DFT results

1. Mg2RhSr [Cmcm, no. 63], magnesium-site lithium (LiMg), substitution level 1/16: HSEsol DOS within ~0.4 eV of E_F 0.406 states/eV per atom
2. ordered In0.75Ga0.25Sb [C2, no. 5], antimony-site tellurium (TeSb) (site 1 of 2), substitution level 1/12: r2SCAN DOS within ~0.4 eV of E_F 0.391 states/eV per atom
3. CuMn2S4 [Fd-3m, no. 227]: GAM DOS within ~0.4 eV of E_F 0.495 states/eV per atom, spin polarisation near the Fermi level 36.43 %, largest single-site spin moment (m_max) 3.467 μB
4. O9RuSr3Zr2 [P4/mmm, no. 123], neutral oxygen monovacancy (VO) (site 2 of 4), 30-atom supercell: r2SCAN+D3(BJ)-ATM DOS within ~0.4 eV of E_F 0.137 states/eV per atom, spin polarisation near the Fermi level -78.59 %, total spin moment per cell 2.028 μB, largest single-site spin moment (m_max) 0.683 μB
5. AgPd9Zr2 [P4/mmm, no. 123], palladium-site zinc (ZnPd) (site 3 of 4), substitution level 1/18: GAM DOS within ~0.4 eV of E_F 0.335 states/eV per atom
6. padmaite (BiPdSe): r2SCAN+SOC DOS within ~0.4 eV of E_F 0.425 states/eV per atom
7. Ti2Ta5Nb [I4/mmm], neutral Ta-on-Nb antisite, 32-atom cell: r2SCAN DOS within ~0.4 eV of E_F 1.438 states/eV per atom
8. MgHf3Pd12 [P4/mmm], Au substituting for Pd (site 1 of 5), 1 in 24: N12 (remark: doubtful) DOS within ~0.4 eV of E_F 0.239 states/eV per atom
9. Ge2TaVZr2 [Immm, no. 71]: MS-PBEl DOS within ~0.4 eV of E_F 0.547 states/eV per atom
10. Pt2SSe4TaTe [Cm, no. 8]: rev-vdW-DF2 DOS within ~0.4 eV of E_F 0.383 states/eV per atom, ΔE_mix vs. Cm TaPt2Se5Te and Cm TaPt2S5Te 2.735 meV/atom
11. C3Nb2V2 [R3m, no. 160]: mBEEF DOS within ~0.4 eV of E_F 0.561 states/eV per atom
12. MgRhZn [I4mm, no. 107], magnesium-site cadmium (CdMg), substitution level 1/9: v2-sregTM DOS within ~0.4 eV of E_F 0.292 states/eV per atom
13. MoNb6Sn [Pm-3, no. 200], tin-site arsenic (AsSn), substitution level 1/4: r2SCAN+SOC DOS within ~0.4 eV of E_F 0.699 states/eV per atom
14. CN3S3Sc8 [R-3m, no. 166], neutral nitrogen monovacancy (VN), 30-atom supercell: PBEsol DOS within ~0.4 eV of E_F 0.413 states/eV per atom
15. Fe3Pt5 [C2/c, no. 15], iron-site cobalt (CoFe) (next to 4 Fe and 8 Pt), substitution level 1/12: r2SCAN DOS within ~0.4 eV of E_F 0.581 states/eV per atom, spin polarisation near the Fermi level -47.06 %, total spin moment per cell 45.68 μB, largest single-site spin moment (m_max) 3.420 μB
16. SrCo3Rh2P2 [Cm]: vdW-DF3-opt2 DOS within ~0.4 eV of E_F 0.989 states/eV per atom
17. GeNbRu [P-6m2, no. 187], neutral ruthenium monovacancy (VRu), 36-atom supercell: r2SCAN+D3(BJ)-ATM DOS within ~0.4 eV of E_F 0.549 states/eV per atom
18. Al2Co2IrMn2Rh [P-4m2, no. 115], iridium-site ruthenium (RuIr), substitution level 1/4: r2SCAN DOS within ~0.4 eV of E_F 0.732 states/eV per atom, spin polarisation near the Fermi level 26.38 %, total spin moment per cell 33.03 μB, largest single-site spin moment (m_max) 3.284 μB
19. Mg3Sc12Zr [P4/mmm, no. 123], scandium-site cadmium (CdSc) (site 2 of 5), substitution level 1/24: HSE06 DOS within ~0.4 eV of E_F 1.050 states/eV per atom
20. Al5IrTi [P4/mmm, no. 123]: r2SCAN DOS within ~0.4 eV of E_F 0.392 states/eV per atom
21. NiRh3Zn4 [P4/mmm, no. 123], nickel-site palladium (PdNi), substitution level 1/4: r2SCAN (remark: doubtful) DOS within ~0.4 eV of E_F 0.522 states/eV per atom
22. S2Se4Sn2Ta [P3m1, no. 156], sulfur-site chlorine (ClS) (next to 3 Ta), substitution level 1/8: rev-vdW-DF2 (remark: doubtful: the average over energy may be far from the value at the Fermi level itself, and can even change the other way) DOS within ~0.4 eV of E_F 0.262 states/eV per atom
23. HfNiZn11 [P-1, no. 2]: HSE06 DOS within ~0.4 eV of E_F 0.242 states/eV per atom
24. ClI2Ti [Ama2, no. 40]: r2SCAN+D3(BJ) DOS within ~0.4 eV of E_F 0.463 states/eV per atom, spin polarisation near the Fermi level 93.62 %, largest single-site spin moment (m_max) 0.886 μB
25. CoSi2Ta2 [C2/m, no. 12]: HSE06 DOS within ~0.4 eV of E_F 0.329 states/eV per atom
26. Al [I4/mmm]: WC+SOC DOS within ~0.4 eV of E_F 0.396 states/eV per atom
27. cubic Laves phase Co2Ti, cobalt-site copper (CuCo), substitution level 1/16: r2SCAN+rVV10 DOS within ~0.4 eV of E_F 1.297 states/eV per atom
28. α′-Ag3In [Pm-3m], Ni substituting for Ag, 16.7% Ni: LDA DOS within ~0.4 eV of E_F 0.401 states/eV per atom
29. C4Mo3NbTi4 [R3m, no. 160], neutral interstitial hydrogen (H_i), 24-atom supercell: r2SCAN+D3(BJ)-ATM DOS within ~0.4 eV of E_F 0.703 states/eV per atom
30. Br5IMoRb2 [I4mm, no. 107]: PBEsol DOS within ~0.4 eV of E_F 0.397 states/eV per atom, spin polarisation near the Fermi level 98.36 %, largest single-site spin moment (m_max) 1.534 μB
31. Co2La5Sn [Fmmm, no. 69], cobalt-site manganese (MnCo), substitution level 1/8: r2SCAN (remark: doubtful) DOS within ~0.4 eV of E_F 0.862 states/eV per atom, spin polarisation near the Fermi level -0.35 %, total spin moment per cell 3.22 μB, largest single-site spin moment (m_max) 3.199 μB
32. Sc5Si3 [P63/mcm], Sb substituting for Sc (15-fold site), 1 in 20: HSE03 DOS within ~0.4 eV of E_F 0.497 states/eV per atom